HSE06 with spin–orbit coupling gives conduction electrons in CaCuSF (P4/nmm) a Seebeck coefficient at 600 K and a carrier concentration of 1e+18 cm⁻³ of -457 μV K⁻¹, a Seebeck coefficient at 600 K and a carrier concentration of 1e+19 cm⁻³ of -264 μV K⁻¹ and a Seebeck coefficient at 600 K and a carrier concentration of 1e+20 cm⁻³ of -101 μV K⁻¹. HSE06 with spin–orbit coupling gives holes in Ca4BiSbO (I4mm) a Seebeck coefficient at 300 K and a carrier concentration of 1e+18 cm⁻³ of 356 μV K⁻¹, a Seebeck coefficient at 300 K and a carrier concentration of 1e+19 cm⁻³ of 184 μV K⁻¹ and a Seebeck coefficient at 300 K and a carrier concentration of 1e+20 cm⁻³ of 74 μV K⁻¹. r²SCAN predicts that Ti2GeSi (P21/m) has a phonon energy at which the cumulative resistivity at 77 K reaches 50% of its total of 20 meV. r²SCAN+rVV10 gives ZnS2O6·6H2O (P-1) (remark: without LO-TO splitting) a top zone-centre optical mode of 3649 cm⁻¹. r²SCAN+rVV10 gives Bi3SeI7 (P3m1) a first-neighbor distance r(Bi–Se) of 2.84 angstrom and a first-neighbor distance r(Bi–I) of 3.09 angstrom. r²SCAN gives Cu2Al2TeSe3 (C2) a Fröhlich coupling constant α for electrons of 0.212, an electron-polaron binding energy Eb of 8.3 meV, an electron polaron mass of 0.17 m_e, a Fröhlich α (holes) of 0.407, a stabilisation energy of the hole polaron of 16 meV and an average LO phonon energy of 39 meV. r²SCAN+rVV10 and HSE06 gives Cs2Mn3S4 (Ibam) a static dielectric constant of 7.4. r²SCAN with spin–orbit coupling predicts that electrons in LaTaO4 (Cmc21) has a maximum S²σ/τ at 300 K for abs(S) ≥ 100 μV/K of 12 ×10¹⁰ W/(m K² s). r²SCAN gives Al2SiSe (I-42d) (for T = 600 K) a third- to second-order force ratio F3/F2 in percent at classical thermal displacements of 25, a percent of heat-carrying phonon scattering due to four-phonon processes of 15 and a Wigner coherence term as a percentage of total κL of 2. r²SCAN with spin–orbit coupling predicts that holes in Sn3GeTe4 (R3m) (remark: The undoped crystal's own electrons and holes change the coefficient by 10 μV/K or more up to 10¹⁸ per cm³ at 300 K, up to 10¹⁹ at 600 K and up to 10¹⁹ at 900 K, and the second set's often at heavier doping and lower temperature too. Those values hang on the gap, and on giving electrons and holes the same relaxation time. r2SCAN usually makes a gap too narrow. HSE06 gives these bands a gap of 0.17 eV) has a Seebeck coefficient at 900 K and a carrier concentration of 1e+18 cm⁻³ of 114 μV K⁻¹, a Seebeck coefficient at 900 K and a carrier concentration of 1e+19 cm⁻³ of 180 μV K⁻¹, a Seebeck coefficient at 900 K and a carrier concentration of 1e+20 cm⁻³ of 219 μV K⁻¹ and a Seebeck coefficient at 900 K and a carrier concentration of 1e+21 cm⁻³ of 92 μV K⁻¹. r²SCAN predicts that CsMgH3 (R-3m) has a mean force-constant self-term for Cs of 39 N/m, a mean force-constant self-term for Mg of 109 N/m and a mean force-constant self-term for H of 45 N/m. r²SCAN gives AgNbS3 (Cmcm) (at 300 K) a phonon frequency below which 50% of the heat is carried of 125 cm⁻¹ and a phonon frequency below which 90% of the heat is carried of 239 cm⁻¹. r²SCAN predicts that FeAsP (Pmn21) (for T = 600 K) has an a-axis κph within one 100 nm crystallite of 16 W/(m K), a κL along b in a single 100 nm grain of 9.2 W/(m K) and a κL along c in a single 100 nm grain of 12 W/(m K). r²SCAN predicts that Gd4Al4O11 (Pm) has an rms atomic displacement of gadolinium per Cartesian direction at 0 K of 0.031 angstrom, an rms atomic displacement of aluminum per Cartesian direction at 0 K of 0.042 angstrom and an rms atomic displacement of oxygen per Cartesian direction at 0 K of 0.053 angstrom. r²SCAN gives CuVF6 (P-1) a Cu-projected mean phonon frequency of 204 cm⁻¹, a V-projected mean phonon frequency of 358 cm⁻¹ and a F-projected mean phonon frequency of 309 cm⁻¹. r²SCAN gives YPdF5 (P-1) a mean force-constant self-term for Y of 262 N/m, a mean force-constant self-term for Pd of 373 N/m and a mean force-constant self-term for F of 120 N/m. HSE06 with spin–orbit coupling gives hole-type charge carriers in Ag2Mo3Te3O16 (C2) (remark: The holes are so heavy that they may hop rather than move in bands, which the calculation assumes) a Seebeck coefficient at 900 K and a carrier concentration of 1e+18 cm⁻³ of 786 μV K⁻¹, a Seebeck coefficient at 900 K and a carrier concentration of 1e+19 cm⁻³ of 587 μV K⁻¹, a Seebeck coefficient at 900 K and a carrier concentration of 1e+20 cm⁻³ of 389 μV K⁻¹ and a Seebeck coefficient at 900 K and a carrier concentration of 1e+21 cm⁻³ of 189 μV K⁻¹. HSE06 with spin–orbit coupling gives hole-type charge carriers in Cu2O (cuprous oxide) (Cmcm) a Seebeck coefficient at 900 K and a carrier concentration of 1e+18 cm⁻³ of 821 μV K⁻¹, a Seebeck coefficient at 900 K and a carrier concentration of 1e+19 cm⁻³ of 622 μV K⁻¹, a Seebeck coefficient at 900 K and a carrier concentration of 1e+20 cm⁻³ of 424 μV K⁻¹ and a Seebeck coefficient at 900 K and a carrier concentration of 1e+21 cm⁻³ of 230 μV K⁻¹. r²SCAN+U gives MgNiPdO4 (Imma) (for T = 600 K) a lattice thermal conductivity along the a axis of 13 W/(m K), a κL,b of 19 W/(m K) and a κL,c of 13 W/(m K). r²SCAN with spin–orbit coupling predicts that electrons in Ba2Pd(PO4)2 (C2/m) has a Seebeck coefficient at 900 K and a carrier concentration of 1e+18 cm⁻³ of -768 μV K⁻¹, a Seebeck coefficient at 900 K and a carrier concentration of 1e+19 cm⁻³ of -570 μV K⁻¹, a Seebeck coefficient at 900 K and a carrier concentration of 1e+20 cm⁻³ of -370 μV K⁻¹ and a Seebeck coefficient at 900 K and a carrier concentration of 1e+21 cm⁻³ of -163 μV K⁻¹. r²SCAN predicts that Na3VO3S (R3c) has a volume of 15.9 Å3/atom. r²SCAN+U gives Sr4AlMoO8 (Cmmm) (remark: has imaginary modes; without LO-TO splitting) a top zone-centre optical mode of 835 cm⁻¹. r²SCAN predicts that double perovskite NaCa2IO6 has a mean force-constant self-term for Na of 77 N/m, a mean force-constant self-term for Ca of 123 N/m, a mean force-constant self-term for I of 929 N/m and a mean force-constant self-term for O of 219 N/m. r²SCAN gives Sr2HfIrO6 (C2/m) a calculated Eg of 0.00 eV.